ordered Hf₀.₂Zr₀.₈N in R3̄m by GGA-PBE -> unit-cell parameter a 3.241 Å, lattice constant c 39.72 Å
Y2PCl3 in P4/mmm, Ge substituting for P, 1 in 4 by r²SCAN -> unit-cell parameter a 5.582 Å, lattice constant c 5.273 Å, avg. dopant–NN distance (4 neighbors) 2.920 Å, lattice volume change on a per-atom basis 1.438 %
TiCrB in P6̄2m, substitutional chlorine on the boron site (Cl_{B}) (next to 6 Cr and 3 Ti), doped with 16.7% chlorine by GGA-PBE -> unit-cell parameter a 6.159 Å, lattice constant c 3.107 Å, avg. dopant–NN distance (9 neighbors) 2.351 Å, lattice volume change on a per-atom basis 2.655 %
hexagonal GeSb4Te7 in P-3m1, Pb substituting for Sb (site 1 of 2), 1 in 16 by r2SCAN+rVV10 -> unit-cell parameter a 4.269 Å, lattice constant c 24.06 Å, avg. dopant–NN distance (6 neighbors) 3.167 Å, lattice volume change on a per-atom basis -0.616 %
In₃PAsSb in Cm by r²SCAN -> unit-cell parameter a 14.51 Å, unit-cell edge length b 4.376 Å, lattice constant c 6.180 Å, cell angle beta (conventional cell) 115.2 °
K2NiF4-type strontium orthotitanate, substitutional bismuth on the titanium site (Bi_{Ti}), 1 out of 5 by GGA-PBEsol -> unit-cell parameter a 3.965 Å, lattice constant c 12.56 Å, avg. dopant–NN distance (6 neighbors) 2.154 Å, lattice volume change on a per-atom basis 4.934 %
MnFe₂Pd₃Ni₆ in Pm by GGA-PBEsol -> unit-cell parameter a 5.139 Å, unit-cell edge length b 3.618 Å, lattice constant c 8.096 Å, mass density 9.746 g/cm³, mean distance to the closest neighbouring atom 2.487 Å, cell angle beta (conventional cell) 108.5 °
ordered Ga₀.₅Al₀.₅N in P3m1 by GGA-PBE -> unit-cell parameter a 3.174 Å, lattice constant c 5.146 Å, mass density 4.614 g/cm³, mean distance to the closest neighbouring atom 1.923 Å, smallest interatomic separation 1.909 Å
ordered W₀.₇₅Mo₀.₂₅O₃ in P4mm, substitutional tantalum on the tungsten site (Ta_{W}) (site 3 of 3), 1 out of 6 by GGA-PBEsol -> unit-cell parameter a 5.348 Å, lattice constant c 7.859 Å, avg. dopant–NN distance (5 neighbors) 1.926 Å, lattice volume change on a per-atom basis 0.822 %
GaAl₂As₃ in I4̄m2 by GGA-PBEsol -> unit-cell parameter a 4.026 Å, lattice constant c 17.02 Å, mass density 4.195 g/cm³, mean distance to the closest neighbouring atom 2.460 Å, smallest interatomic separation 2.458 Å
alpha-BFO, substitutional germanium on the iron site (Ge_{Fe}), 1 out of 6 by GGA-PBE -> unit-cell parameter a 5.631 Å, lattice constant c 13.98 Å, avg. dopant–NN distance (6 neighbors) 1.960 Å, lattice volume change on a per-atom basis 0.163 %
NbW₂S₄Se₂ in Cm, substitutional bromine on the sulfur site (Br_{S}) (site 3 of 4), 1 out of 12 by r2SCAN+D3(BJ) -> unit-cell parameter a 12.64 Å, unit-cell edge length b 3.277 Å, lattice constant c 9.857 Å, avg. dopant–NN distance (3 neighbors) 2.585 Å, lattice volume change on a per-atom basis 1.572 %
shandite Co₃Sn₂S₂, substitutional germanium on the tin site (Ge_{Sn}) (6-fold site), 1 out of 8 by GGA-PBEsol -> unit-cell parameter a 5.287 Å, lattice constant c 12.84 Å, avg. dopant–NN distance (6 neighbors) 2.533 Å, lattice volume change on a per-atom basis -1.267 %
Sr₂HfZrO₆ in I4/m, substitutional calcium on the strontium site (Ca_{Sr}), 1 out of 6 by GGA-PBEsol -> unit-cell parameter a 5.704 Å, lattice constant c 8.278 Å, avg. dopant–NN distance (8 neighbors) 2.669 Å, lattice volume change on a per-atom basis -0.909 %
TaNbCN in P6̄, substitutional phosphorus on the carbon site (P_{C}), doped with 16.7% phosphorus by r²SCAN -> unit-cell parameter a 5.343 Å, lattice constant c 5.933 Å, avg. dopant–NN distance (5 neighbors) 2.374 Å, lattice volume change on a per-atom basis 3.584 %
Ga₄Te₂SeS in P3m1 by PBE+D3(BJ) -> unit-cell parameter a 3.904 Å, lattice constant c 16.11 Å
Mn3Fe3Ge2 in Amm2, Co substituting for Mn (site 1 of 2), 16.7% Co by GGA-PBE -> unit-cell parameter a 4.155 Å, unit-cell edge length b 5.142 Å, lattice constant c 8.945 Å, avg. dopant–NN distance (12 neighbors) 2.560 Å, lattice volume change on a per-atom basis -0.158 %
LuGa₃O₆ in Cm by GGA-PBE -> unit-cell parameter a 12.83 Å, unit-cell edge length b 3.207 Å, lattice constant c 6.027 Å, mass density 6.594 g/cm³, mean distance to the closest neighbouring atom 1.910 Å, cell angle beta (conventional cell) 102.8 °
TiMoSi2 in P21/m by GGA-PBEsol -> unit-cell parameter a 4.836 Å, unit-cell edge length b 3.985 Å, lattice constant c 5.905 Å, mass density 5.838 g/cm³, mean distance to the closest neighbouring atom 2.508 Å, cell angle beta (conventional cell) 91.36 °
TaTi₂C₃ in Immm by GGA-PBE -> unit-cell parameter a 3.103 Å, unit-cell edge length b 4.392 Å, lattice constant c 9.303 Å, mass density 8.192 g/cm³, mean distance to the closest neighbouring atom 2.182 Å, smallest interatomic separation 2.174 Å
1T-tin(IV) selenide, substitutional antimony on the tin site (Sb_{Sn}), 1 out of 9 by PBE+D3(BJ) -> unit-cell parameter a 3.838 Å, lattice constant c 6.023 Å, avg. dopant–NN distance (6 neighbors) 2.768 Å, lattice volume change on a per-atom basis 0.326 %
SnS2 in Fd-3m by GGA-PBEsol -> unit-cell parameter a 10.35 Å
Ba₂SrTi₃O₉ in Amm2 by GGA-PBEsol -> unit-cell parameter a 3.940 Å, unit-cell edge length b 5.626 Å, lattice constant c 16.90 Å
Mg₄Zn₃O₇ in R3m, substitutional gallium on the zinc site (Ga_{Zn}) (site 2 of 3), doped with 11.1% gallium by GGA-PBE -> unit-cell parameter a 3.048 Å, lattice constant c 52.14 Å, avg. dopant–NN distance (6 neighbors) 2.089 Å, lattice volume change on a per-atom basis 1.403 %